DFT results

Formula	Symmetry	System	Functional	Remark	⁹¹Zr Fermi contact term A_iso [MHz]
HfZrO4	Pc	La on Zr's site next to Sr on Hf's site, polar orthorhombic phase, Hf and Zr in alternate (001) planes, charge 0, spin 1/2, about C1 symmetry, nucleus: Zr with 8 O at 2.03 to 2.59 Å, 2.2 Å from the atom with the most spin	DD-PBE0 on HSE06 geometries	the defect's images may have set the spin's place; the isotropic part is numerically unsure by about 3 MHz; the isotropic part lacks core polarization	11.4
monoclinic ZrO2	P21/c	pair made of a Cl-for-O substitution and a Sc-for-Zr substitution (Cl(O)–Sc(Zr)), charge +1, spin 1/2, on the O site with 3 Zr at a mean 2.09 Å, about C1 symmetry, nucleus: Zr with 6 O at 2.03 to 2.28 Å and 1 Cl at 2.54 Å, 4.92 Å from the atom with the most spin	DD-PBE0 on HSE06 geometries	this charge is never the stable one; the isotropic part is numerically unsure by about 3 MHz; the isotropic part lacks core polarization	-9.71
ferroelectric orthorhombic HfO2	-	Zr-for-Hf substitution (Zr(Hf)), charge -1, spin 1/2, about C1 symmetry, nucleus: Zr with 7 O at 2.10 to 2.29 Å, part of the defect and with the most spin	PBEsol on HSE06 geometries	hardly checked against measurements for such a metal; much of the isotropic part may be the PAW potential's error; the isotropic part is numerically unsure by about 3 MHz; the electron may be partly the host's own; the orbital term is left out, and may be large; the isotropic part lacks core polarization	48.6
zircon (ZrSiO4)	-	oxygen divacancy (V(O)–V(O)), charge -1, spin 1/2, about C2 symmetry, nucleus: Zr with 6 O at 2.23 to 2.32 Å, with the most spin	HSE06	hardly checked against measurements for such a metal; this charge is never the stable one; much of the isotropic part may be the PAW potential's error; the isotropic part is numerically unsure by about 3 MHz; the orbital term is left out, and may be large; the isotropic part lacks core polarization	125